Relaxed structures from a DFT study of the aqueous oxidation of the Si-Ge bond of Si(GeH3)(OH)2-GeH3 (a cluster model of SiGe) by HO2⁻; 3 further explicit waters, multistep oxidation

They can include metastable forms and fragments. Learned potentials proposed many of the starting structures.

An intermediate (2 Ge, 15 H, 7 O and 1 Si atoms, charge -1, singlet), relaxed in B3LYP-D4 in a continuum of water:
25
pbc="F F F"
O 0.17 -1.049 -1.434
Si 1.405 -0.125 -0.879
O 1.287 1.456 -1.245
Ge 3.425 -1.052 -1.713
Ge -2.993 0.118 0.097
O 1.388 -0.11 0.823
O 1.504 -1.466 1.332
O -1.028 -1.987 1.953
O -0.588 2.96 -0.104
O -0.514 1.43 2.206
H -0.76 -0.755 -1.305
H 0.564 2.03 -0.852
H 3.475 -2.572 -1.47
H 4.635 -0.402 -1.014
H 3.543 -0.798 -3.229
H -2.344 -0.244 -1.332
H -3.166 1.668 -0.275
H -4.469 -0.297 -0.351
H -1.63 -1.335 1.508
H 0.205 0.872 1.839
H -1.302 -2.849 1.601
H -0.573 2.539 0.791
H -1.461 2.707 -0.454
H 0.549 -1.681 1.562
H -1.324 0.944 1.946
